| compound | space group | theory | result |
|---|---|---|---|
| CrXeF6 | P21/c | r²SCAN+U+rVV10 | quadrupole coupling size (Xe) 691 MHz; highest NQR line (Xe) 346 MHz |
| Ti4ZnAl4 | I4/mmm | r²SCAN | quadrupole coupling size (Zn) 9.89 MHz; highest NQR line (Zn) 2.97 MHz; field gradient Vzz (Al) 1.83 ×10²¹ V/m²; field gradient's asymmetry (Al) 0.88; quadrupole coupling size (Al) 6.47 MHz; highest NQR line (Al) 1.75 MHz |
| monoclinic C6H6Br2Cl2CuN4 | P21/c, #14 | r²SCAN+rVV10 | quadrupole coupling size (Br) 595 MHz; highest NQR line (Br) 298 MHz; field gradient Vzz (Cl) 10.5 ×10²¹ V/m²; field gradient's asymmetry (Cl) 0.30; quadrupole coupling size (Cl) 20.8 MHz; highest NQR line (Cl) 10.6 MHz |
| orthorhombic CsNdNb2O7 | Pmc21, #26 | r²SCAN | quadrupole coupling size (Nb) 31.6 MHz; highest NQR line (Nb) 5.19 MHz |